First-principles data

| crystal | space group | case | functional | remark | result |
|---|---|---|---|---|---|
| amorphous indium gallium zinc oxide with an atomic ratio of In:Ga:Zn = 1:1:4 | - | O atom (bonded to 1 In and 3 Zn; 3.53 Å from the defect) at interstitial H (charge -1; as H on metal; nearest metals Zn at 1.7 Å, In at 2.0 Å, Zn at 2.4 Å, Zn at 3.1 Å and Ga at 3.3 Å) | LAK on r²SCAN geometries | such values missed their lab check; a learned potential made the glass; usually not the lowest form at this charge | oxygen-17 quadrupolar coupling C_Q 1.65 MHz |
| CeCo4B4-type Rh4LuB4 | - | structure optimized with r2SCAN | PBEsol + Boltzmann transport with a constant relaxation time | the same calculation in r2SCAN missed its lab check on Hall coefficients for a constant mean free path | ordinary Hall effect (OHE) coefficient in a weak a-axis magnetic field at 295 K (negative for electrons) -0.456 ×10⁻¹⁰ m³/C; low-field ordinary Hall coefficient R_H at 295 K for B ∥ c -2.12 ×10⁻¹⁰ m³/C; directional mean of the ordinary Hall coefficient for ω_cτ ≪ 1 at 295 K (R_H < 0 for electrons) -1.01 ×10⁻¹⁰ m³/C |
| the gas-phase reaction Al(N(CH3)2)2F → Al(N(CH3)2)(CH3N)F + CH3 | - | - | PBE0-D3(BJ) | not checked against measurements | molar reaction enthalpy at 298 K 355.3 kJ mol⁻¹; reaction entropy at 298 K and 1 bar 190 J/(mol K) |
| electron-impact ion-pair formation from gas-phase PbF2 giving PbF⁺ and F⁻ | - | - | CCSD(T)//ωB97X-D3(BJ) | not checked against measurements | minimum energy thermochemically required for the reaction at 0 K 8.63 eV |
| the hcp Ru(0001) / 7 B atoms per nm² / hcp Ru(0001) junction | - | listed from the bottom up, close-packed rows parallel | r²SCAN | this method missed its lab check; an idealized interface | interface-stack work of separation, weakest plane 5.12 J m⁻² |
| gas-phase reaction RhCp(C4H6) → RhCp + butadiene | - | C4H6: butadiene | a collision-limit estimate on r²SCAN-D4//PBE0-D3(BJ) | not checked against measurements | log10 of an upper bound on the high-pressure rate constant in s⁻¹ at 200 °C -17.8; log10 of an upper bound on the high-pressure rate constant in s⁻¹ at 300 °C -11.2; log10 of an upper bound on the high-pressure rate constant in s⁻¹ at 400 °C -6.5 |
| initially bare monoclinic HfO2(-111), after replacing 1.5 O per nm² by S | - | reaction O(surface) + 1/2 S2(g) → S(surface) + 1/2 O2(g), 1.31 nm² cell | rev-vdW-DF2//r²SCAN+rVV10 | not checked against measurements | mean reaction energy between zero coverage and this coverage 1.38 eV |
| Al self-diffusion along the Σ11 (332)[1-10] symmetric tilt grain boundary in fcc Al | - | - | GGA-PBEsol | the same calculation in r2SCAN missed its lab check | migration activation energy of Al monovacancies along [1-10] 0.30 eV; migration activation energy of Al monovacancies along [11-3] 0.59 eV; aluminum self-interstitial migration barrier, [1-10] direction 0.39 eV |
| bixbyite yttrium oxide | - | Sb atom occupying an Y lattice site (Sb_Y), charge state -2, at the Y site coordinated by 6 O at 2.25–2.33 Å | r²SCAN | - | Bader charge on a single O atom at 3.4 Å from the defect centre -1.42 e; mean QTAIM charge q(Y) of 3 atoms 3.6 Å from the centre of the defect 2.19 e; Bader charge on a single O atom at 3.7 Å from the defect centre -1.47 e; Bader charge on a single Y atom at 3.7 Å from the defect centre 2.20 e; Bader charge on a single O atom at 3.9 Å from the defect centre -1.47 e; Bader charge on a single Y atom at 4.1 Å from the defect centre 2.20 e |
| HI adsorbed on fluorinated α-Al2O3(0001), with 15.3 bridging F per nm² | - | coverage 0.73 per nm², intact | r²SCAN+rVV10 | not checked against measurements | binding energy to the surface (negative if bound) -0.16 eV |
| single Al adatom on α-cristobalite SiO2(101) with 4.9 F per nm² | - | adsorption only, no surface reaction | r²SCAN+rVV10 | this method missed its lab check | E_bind vs. free atom (> 0 if bound) 0.24 eV |
| gaseous Al(SiH3)Cl | - | name: chloro(silyl)aluminium | binary-encounter-Bethe (BEB) theory on Hartree-Fock orbitals with an ωB97M-V threshold | not checked against measurements | electron-impact ionization rate constant (Maxwellian EEDF, T_e = 2 eV) 7e-16 m³/s; electron-impact ionization rate constant (Maxwellian EEDF, T_e = 3 eV) 4.1e-15 m³/s; electron-impact ionization rate constant (Maxwellian EEDF, T_e = 5 eV) 2.2e-14 m³/s; electron-impact ionization rate constant (Maxwellian EEDF, T_e = 10 eV) 9.5e-14 m³/s |
| TiN | Fm-3m | free-standing 1.19 nm diameter [100] nanowire, 50 atoms per repeat, as Ti25N25, 300 K, current along the wire | RPBE on rescaled r²SCAN geometries | not checked against measurements | ballistic Landauer conductance 16.6 G₀; Sharvin conductance per unit area 1.13 ×10¹⁵ S/m²; ballistic conductance per unit area normalised by its bulk value 1.03; conductivity ratio σ/σ_bulk assuming equal, constant relaxation times 0.862 |
| rutile titanium dioxide | P42/mnm | H at an interstitial site paired with a Ti vacancy (H_i–V_Ti), charge -3, atom: O with 1 H at 0.98 Å and 2 Ti at 1.97 to 2.01 Å, 1.0 Å from the defect | PBEsol ΔSCF on r²SCAN geometries | such values missed their lab check | O 1s core-level shift relative to the perfect crystal 0.99 eV |
| low-density a-InGaZnO4 (ρ = 5.24 g/cm³) | - | O atom (bonded to 3 In; 3.95 Å from the defect) at interstitial H (charge +1; as a hydroxyl; nearest metals Zn at 2.5 Å, In at 2.7 Å, Ga at 3.2 Å, Ga at 3.4 Å and Zn at 3.5 Å) | r²SCAN | not checked against measurements; a learned potential made the glass; without the cell's charged background, about 0.2 eV higher per unit of positive charge; with the core hole its sign may differ | initial-state chemical shift of the O 1s binding energy from its mean in the defect-free film -0.43 eV; ΔE_B(O 1s, initial state) with respect to the same site in the defect-free cell 0.06 eV |
| alpha-AlLuB4 | - | crystal structure from r2SCAN, cell edges c, a, b in order of increasing length | LAK | - | product of bulk resistivity and electron mean free path for current along a, with constant mean free path 32.8 ×10⁻¹⁶ Ω m²; ρλ along the b axis at constant λ 32.5 ×10⁻¹⁶ Ω m²; resistivity–mean free path product for transport along c, constant-λ approximation 13.5 ×10⁻¹⁶ Ω m²; resistivity-mean free path product ρλ in the constant-λ approximation (from the orientationally averaged conductivity) 22.2 ×10⁻¹⁶ Ω m² |
| the (-112) twin boundary in monoclinic ZrO2 | - | - | r²SCAN | not checked against measurements; a lower structure may exist; may depend on the cell's size | separation energy per unit area with respect to the crystal's relaxed free surfaces 1.69 J m⁻² |
| adsorbed CH2CN on Si-terminated CoSi2(111) | - | - | optB88-vdW//rev-vdW-DF2 | the same calculation in rev-vdW-DF2 missed its lab check | formation energy taking CH4(g), NH3(g) and H2(g) as reference states 3.03 eV |
| AgAuTe4 | P2/c | r2SCAN structure, axes b < a < c | LAK | without dispersion, so weakly bound layers or chains may lie too far apart; its Fermi surface is small, so slight doping could change this greatly; it has a gap, or nearly one, in some functional, so may be no metal | resistivity-mean free path product ρλ in the constant-λ approximation (from the orientationally averaged conductivity) 2490 ×10⁻¹⁶ Ω m² |
| gas-phase reaction Ir(thd)(C2H4)2 → Ir(thd)(C2H4) + C2H4 | - | thd: 2,2,6,6-tetramethyl-3,5-heptanedionato | a collision-limit estimate on r²SCAN-D4//PBE0-D3(BJ) | not checked against measurements | log10 of an upper bound on the high-pressure rate constant in s⁻¹ at 200 °C -7.1; log10 of an upper bound on the high-pressure rate constant in s⁻¹ at 300 °C -2.5; log10 of an upper bound on the high-pressure rate constant in s⁻¹ at 400 °C 0.7 |
| gaseous CuCp(SMe2)⁻ | - | doublet, in loosely held pieces, anion of: (cyclopentadienyl)(dimethyl sulfide)copper | ωB97X-D3(BJ) | - | Cu Hirshfeld charge 0.28 e; spin population (Hirshfeld) of the copper atom 0.01 |
| beta-gallium oxide | C2/m | Ti atom occupying a Ga lattice site (Ti_Ga), charge +1, on the Ga site with 6 O at 1.94 to 2.08 Å, atom: Ga with 4 O at 1.82 to 1.87 Å, 3.3 Å from the defect | r²SCAN | - | QTAIM atomic charge of Ga in the ground state 1.92 e; change in Ga Bader charge relative to the perfect crystal 0.01 e |
| the reaction Ni(dmap)* → Ni* + dmap* on Al/Ni-terminated NiAl(110) | - | dmap: 1-dimethylamino-2-propoxide | optB88-vdW//rev-vdW-DF2 | the same calculation in rev-vdW-DF2 missed its lab check | E_TS − E_IS, with the adsorbed reactant as initial state 0.81 eV |
| amorphous In-Ga-Zn oxide (In:Ga:Zn = 10:1:1) | - | In atom (bonded to 5 O at 2.05 to 2.23 Å), defect-free, quenched sample 4 | LAK on r²SCAN geometries | such values missed their lab check, which had only other elements; a learned potential made the glass | ¹¹⁵In NQCC (C_Q) 112 MHz |